First-principles data

formula & symmetry & theory & remark & result \\
\hline
TaVW$_4$C$_3$ & No. 8 & r2SCAN meta-GGA & - & density 14.93 g/cm³; energy above competing phases 99 meV/atom; cohesive energy 7.72 eV/atom; states at Fermi level 0.42 per eV per atom \\
Cs$_2$RbMn$_2$F$_9$ & No. 5 & r2SCAN+U+rVV10 & the magnetic order is undecided & largest atomic moment 3.23 μB; magnetisation 0.39 T; lead of parallel spins over the best other order 0.0 meV per magnetic atom \\